DFT results

transition-state theory on ωB97M-V//r2SCAN+rVV10 gives the reaction O-H* + Ru(chd)(CO)3 → O-Ru(CO)3(chd·H)* (Ru(chd)(CO)3 = tricarbonyl(1,3-cyclohexadiene)ruthenium) at a full inhibitor layer of butylphosphonic acid (bound by BuPO3H2 + OH* → PC4H10O3* + H2O; 3.4 per nm²) on amorphous SiO₂ with 4.1 OH/nm² (surface cell area 1.45 nm², p = 10 Pa) (remark: not checked against measurements; from a constrained structure, not a true saddle; one patch of a glass that a learned potential made; the final products' energy is unknown; the slab has a lower form; with estimated vibrations) a log10 of the net rate per site in s⁻¹, ignoring competing reactions (150 °C) of -55.1, a log10 of the net rate per site in s⁻¹, ignoring competing reactions (250 °C) of -44.9 and a log10 of the net rate per site in s⁻¹, ignoring competing reactions (350 °C) of -37.9.
PBEsol ΔSCF on r2SCAN+rVV10 geometries gives a surface Mo atom (bonded to O and 10 Mo, and to I of the adsorbate; 1.1 Å below the adsorbate-free surface's top heavy atom; one of 4 alike) beside reacted SiH2I2 (split into SiH2 (on O) and 2 × I (on Mo)) on Mo(110), with half a layer of O in threefold hollows (2×1) (coverage 0.89 per nm²) (remark: its lab check passed, but had no case like this; other products may be lower) a core-level Mo 3d5/2 binding energy (from the Fermi level, calibrated to one measured line) of 228.04 eV and a core-level Mo 3d5/2 binding-energy shift (relative to the substrate's own line) of 0.14 eV.
HSE06 hybrid DFT predicts that a vacancy of Ga next to a vacancy of O in InGaZnO4 (P2/m) (Ga and Zn ordered in rows, charge 0, spin 1/2, on the O site with 2 Ga and 2 Zn at a mean 1.99 Å, about C1 symmetry, nucleus: Zn with 4 O at 1.96 to 1.99 Å, 1.99 Å from the atom with the most spin) (remark: the isotropic part lacks core polarization) has an isotropic ⁶⁷Zn hyperfine coupling a of -16.4 MHz and an axial ⁶⁷Zn hyperfine coupling b (A∥ = a + 2b) of -1.27 MHz.
r2SCAN + Landauer transport predicts that the CsCl-type RuAl(110) / Si-terminated fluorite NiSi2(111) junction (listed from the bottom up, strained by up to 1.4%, each crystal's close-packed rows turned from the last one's by 9°) (remark: this method missed its lab check on sharp joins of pure metals; an idealized interface; it has moments that may be an artifact) has a specific resistance of 3.35 fΩ m², a mean electron reflection probability (incident from the lower RuAl) of 84.1 %, a mean electron reflection probability (incident from the upper NiSi2) of 61.6 % and a Landauer conductance per area of 0.2177 ×10¹⁵ S/m².
transition-state theory on optB88-vdW//r2SCAN+rVV10 predicts that the reaction Ru(tmm)(CO)3 → Ru(tmm)(CO)2* + CO* (Ru(tmm)(CO)3 = tricarbonyl(trimethylenemethane)ruthenium) at a full inhibitor layer of ethanol (bound by EtOH → C2H5O* + ½ H2; 4.7 per nm²) on bare Cu(111) (1.48 nm² cell, gas at 10 Pa) (remark: not checked against measurements; the inhibitors move aside, over an unknown barrier; the top may be a constrained point on the way into the layer; with estimated vibrations) has a Arrhenius activation energy of the reaction from the adsorbed state (250 °C) of 1.47 eV, a log10 of the rate constant of the reaction from the adsorbed state in s⁻¹ (250 °C) of -1.1, a log10 of the reverse rate constant in s⁻¹ (250 °C) of 7.7 and a log10 of the forward rate per site in s⁻¹, ignoring the reverse reaction (250 °C) of -10.9.
r2SCAN meta-GGA predicts that missing O atom near the interface of amorphous SiO₂ with amorphous InGaZnO₄ (1.6 Å into the amorphous SiO2 from interface 1, total charge +2, reaction: H in the O vacancy + H on a nearby anion → the vacancy + H2) (remark: one path at one site in one model; an end point may not be fully relaxed; may include a change elsewhere in the stack; more than one step, with one saddle converged; the path dips below its start; only H's modes are counted; not checked against measurements) has a zero-point correction to the forward barrier (with hydrogen) of -0.122 eV, a zero-point correction to the forward barrier (with deuterium) of -0.086 eV, a zero-point correction to the reverse barrier (with hydrogen) of 0.028 eV, a zero-point correction to the reverse barrier (with deuterium) of 0.020 eV, a zero-point correction to the reaction energy (with hydrogen) of -0.150 eV and a zero-point correction to the reaction energy (with deuterium) of -0.106 eV.
HSE06 on r2SCAN+rVV10 geometries gives ZnO in the wurtzite structure with 4.17% of its O atoms removed without charge compensation (free of stress, Zn₄₈O₄₆ per cell, easiest unconstrained route found for 180° polarization switching in 48 formula units) a theoretical band gap (at the transition state) of 2.81 eV.
LAK on r2SCAN geometries predicts that an O vacancy holding one H (charge 0; as H on metal; the missing O was bonded to 2 In, 1 Ga and 1 Zn; nearest metals In at 1.9 Å, Zn at 2.0 Å, Ga at 2.6 Å, In at 2.6 Å and Zn at 3.0 Å) in amorphous mixed oxide of indium, gallium and zinc in the atomic proportions 1:3:6 (remark: not checked against measurements; a learned potential made the glass; this form is never the stable one in HSE06) has a standard deviation of the whole ESR pattern from In, Ga and H hyperfine splittings of 109.9 mT, a standard deviation of the whole ESR pattern from In, Ga and H hyperfine splittings (without the nucleus that adds most) of 9.7 mT and a participation ratio of the spin (as a share of a cell of about 150 atoms) of 0.036.
r2SCAN+rVV10 predicts that the ligand transfer F* + HI → I* + HF, which hands I to a top Zn atom (originally bonded to 4 F and 1 O) on fluorinated (101̄0)-oriented wurtzite ZnO, fluorine areal density 11.9×10¹⁴ cm⁻² (1.34 nm² supercell) (remark: not checked against measurements; the surface is metastable, as it has a lower form) has an adsorption energy before reaction (negative if bound) of -0.44 eV, a reaction energy (from the separated reactants to the separated products) of -0.80 eV, a reaction energy (from the separated reactants to the adsorbed products, before desorption) of -1.06 eV and a desorption energy of the gaseous product of 0.26 eV.
ωB97M-V//ωB97X-D3(BJ) gives dissociative electron ionisation of an isolated IrF₂Cl₂ molecule into IrF₂Cl⁺, atomic chlorine and 2 outgoing electrons (remark: not checked against measurements; a ground state's spin is unsure) a thermochemical threshold energy at 0 K of 12.91 eV.
a collision-limit estimate on r2SCAN-D4//PBE0-D3(BJ) predicts that the gas-phase reaction BF(OH)2 → BF(OH) + OH (remark: not checked against measurements) has a log10 of an upper bound on the high-pressure rate constant in s⁻¹ (200 °C) of -47.0, a log10 of an upper bound on the high-pressure rate constant in s⁻¹ (300 °C) of -35.6 and a log10 of an upper bound on the high-pressure rate constant in s⁻¹ (400 °C) of -27.6.
PBEsol on HSE06 geometries gives interstitial Hf in diamond cubic Si (Fd-3m) (charge 0, spin 1, about C3v symmetry, nucleus: Si with 4 Si at 2.34 to 2.46 Å and 1 Hf at 2.77 Å, 2.77 Å from the atom with the most spin, mean of 3 alike) (remark: the ground state is unsure; sensitive to the k-mesh) a net spin on the atom (in its Voronoi cell) of 0.099 electrons.
r2SCAN+rVV10 predicts that o-HfO₂ (Pbcn) (on a (111) polar-phase template at +3% epitaxial strain, each phase in its own minimum-energy orientation) has a volume per cation site of 36.21 Å³ and a mean in-plane stress (positive if tensile) of 1.9 GPa.
PBE0-D3(BJ)//ωB97X-D3(BJ) predicts that Br atom elimination from SnH₂Br upon gas-phase electron capture to leave the SnH₂⁻ anion (remark: not checked against measurements) has a thermochemical threshold energy at 0 K of 1.20 eV.
scalar-relativistic r2SCAN gives a two-atom system of uncharged Rb and Cd in free space (lowest electronic state found, unrestricted calculation) a net number of unpaired spins (3.5 Å apart) of 1.
r2SCAN+rVV10 predicts that the reaction Si-H + NH3 → Si-NH2 + H2 of one molecule with one Si-H bond in a-SiCN:H (39 at.% H, Si₃₆N₂₂C₂₈H₅₄) (single site chosen for low TS energy, bond length: 1.49 Å, attacked Si coordination: 1 H + 1 N + 2 C, leaving H coordination: 1 Si) (remark: barely checked against measurements; the glass is a bond-switching model; probably about 0.2 eV too low, to judge by coupled cluster on molecules; the highest of 2 saddles) has a transition-state energy (relative to the free gas and the empty glass) of 1.04 eV and an activation barrier (from the molecule's lowest state beside the bond) of 1.65 eV.
r2SCAN-D4//ωB97X-D3(BJ) predicts that the gas-phase protolysis Rh(Me-amd)(CO)2 + HCOOH → Rh(HCOO)(CO)2 + HMe-amd (HMe-amd: N,N'-dimethylacetamidine, Me-amd: N,N'-dimethylacetamidinate) (remark: the same calculation in ωB97M-V missed its lab check on transition metals' reaction enthalpies) has a reaction enthalpy at 298 K of 15.7 kJ/mol.
PBEsol at r2SCAN's lattice gives a C-on-O substitution neighboring an interstitial H atom (C_O–Hᵢ) in sapphire (aluminum(III) oxide) (charge +3, C1 symmetry, local vibrational mode: the 3rd highest of 4, a bend or wag of H across its bond to C) a harmonic wavenumber of 1223 cm-1.
rev-vdW-DF2 predicts that CH3NH2 adsorbed on Ru(10-15) (remark: this method missed its lab check) has an adsorption energy (negative if bound) of -1.55 eV and a formation energy (against CH4(g), NH3(g) and H2(g)) of -0.51 eV.
r2SCAN meta-GGA predicts that the Cu(111)/Si-terminated 3C-SiC(111) coincidence interface containing H (solute coverage 1 atom per 0.72 nm², 13:9 coincidence cell, 13.9° rotation, SiC strained -1.4% and -1.4%) (remark: not checked against measurements; an idealized interface, with no sites tried inside the SiC; the conductor would break within itself first) has a free-surface segregation energy from an interstitial site in bulk Cu (negative if bound) (solute on the Cu fracture surface) of -0.76 eV.
r2SCAN+rVV10//rev-vdW-DF2 predicts that solid Ba(C5Me5)2(C4H13N3) (C4H13N3 has SMILES NCCNCCN) (molecular crystal, space group C2/c, 4 formula units per primitive cell, an ordered model of a disordered crystal) (remark: the same calculation in rev-vdW-DF2 missed its lab check on differences between like compounds) has a static sublimation energy (no vibrations) of 185.8 kJ/mol and a sublimation enthalpy at 298 K (estimated as the static energy minus 2RT) of 180.9 kJ/mol.
LC-ωPBE-D3(BJ)/SMD//B3LYP-D4 gives the H₂O + AlCl₂(AsH₂)(H₂O) reaction yielding AsH₃ + AlCl₂(OH)(H₂O) in water (in pure water, 1 M undissociated molecules, continuum solvation only) (remark: checked against only a few measurements) a Gibbs energy of reaction at 25 °C of -74.2 kJ/mol.
PBEsol + a Boltzmann size-effect model predicts that C49 titanium disilicide (Cmcm) (single-crystalline, specularity parameter p = 0, average over crystal orientations) (remark: not checked against measurements; its bulk resistivity comes from a calculation that missed its lab check) has a thin-film resistivity at 295 K (5 nm thick) of 43.9 μΩ cm, a thin-film resistivity at 295 K (10 nm thick) of 32.1 μΩ cm, a thin-film resistivity at 295 K (20 nm thick) of 25.6 μΩ cm and a thin-film resistivity at 295 K (50 nm thick) of 21.6 μΩ cm.
DFT-LDA gives TiO₂ in the rutile structure ((110) film strained 50% of the way to the lattice of IrO2, space group Cmm2, the ideal rutile cell's axes a ≤ b) (remark: not checked against measurements; undoped rutile TiO2 comes out much too soft) a mean polar displacement of Ti along a of 0.000 Å, a mean polar displacement of Ti along b of 0.000 Å and a mean polar displacement of Ti along c of 0.101 Å.
HSE06 hybrid DFT gives a Co-on-B substitution (Co_B) in cubic boron monoarsenide (energetically preferred configuration in each charge state) (remark: not checked against measurements) a change in formation energy at a hydrostatic volume change of -1.5% (charge 0) of 163 meV, a change in formation energy at a hydrostatic volume change of +1.5% (charge 0) of -160 meV, a change in formation energy at -2% biaxial strain in the (001) plane in the most favourable orientation (charge 0) of 212 meV, a change in formation energy at +2% biaxial strain in the (001) plane in the most favourable orientation (charge 0) of -500 meV and a change in formation energy at +1% strain under uniaxial stress along [110] in the most favourable orientation (charge 0) of -123 meV.
PW6B95-D3(BJ)//ωB97X-D3(BJ) gives the gas-phase reaction Si(CH3)3(N(CH3)2) + SiH3NHSiH3 → Si(CH3)3(N(SiH3)2) + HN(CH3)2 (second reactant: a molecular model of an imide bridge; surface modeled: silicon nitride) (remark: not checked against measurements) a reaction enthalpy at 298 K of -22.0 kJ/mol.
rev-vdW-DF2 gives the elementary step HCO* → CO* + H* at the Al/Co-terminated (110) surface of CoAl (remark: the saddle is mainly another motion than the bond's breaking) a C-H distance in the transition state (breaking bond) of 1.15 Å, a magnitude of the transition state's imaginary frequency (rigid slab) of 476 cm-1, a net Bader charge on the adsorbate in the transition state of -1.01 e and a zero-point correction to the forward barrier of -0.08 eV.
r2SCAN with semicore states predicts that an O atom (bonded to 3 In at 2.01 to 2.14 Å) in amorphous indium zinc oxide with an atomic In:Zn ratio of 2:1 (defect-free quenched configuration #2) (remark: such values missed their lab check; a learned potential made the glass) has a quadrupole coupling C_Q of ¹⁷O of 5.31 MHz.
PBE0-D3(BJ)//ωB97X-D3(BJ) gives the gas-phase DEA channel CH₂FCH₂F + e⁻ → CH₂FCH₂⁻ (as loosely bound fragments) + F (parent molecule: 1,2-difluoroethane) (remark: not checked against measurements) a thermochemical threshold energy at 0 K of 3.07 eV.
HSE06//r2SCAN+rVV10 gives a rearranged form of hydroxylated hexagonal La2O3(0001), with OH (1.20 nm² supercell) a highest occupied level of the slab's upper half (relative to vacuum) of -5.26 eV and a lowest unoccupied level of the slab's upper half (relative to vacuum) of -0.80 eV.
harmonic transition-state theory on r2SCAN+rVV10//rev-vdW-DF2 gives conversion of the ring species cyclo[CCCH₂CH₂CCHCH₂CH]* to cyclo[CCCH₂CH₂CCCH₂CH]* with release of H* onto Rh(211) (remark: the same calculation in rev-vdW-DF2 missed its lab check on barriers; the slab's lower magnetic state isn't used) a log10 of the forward rate constant in s⁻¹ (200 °C) of 11.2, a log10 of the forward rate constant in s⁻¹ (300 °C) of 11.5, a log10 of the forward rate constant in s⁻¹ (400 °C) of 11.8 and a log10 of the backward rate constant in s⁻¹ (300 °C, per site at unit coverages) of 4.0.
r2SCAN meta-GGA predicts that zirconium(IV) oxide (P4₂/nmc) (tetragonal structure, in shear on (010) along [100], other stresses relaxed) (remark: past the first instability in r2SCAN) has a strain energy (at 10.5% shear strain) of 64.7 meV/atom, a strain energy (at 14% shear strain) of 112.6 meV/atom, a strain energy (at 17.5% shear strain) of 171.7 meV/atom, a strain energy (at 19.5% shear strain) of 208.8 meV/atom, a strain energy (at 21% shear strain) of 238.4 meV/atom and a strain energy (at 21.9% shear strain) of 255.7 meV/atom.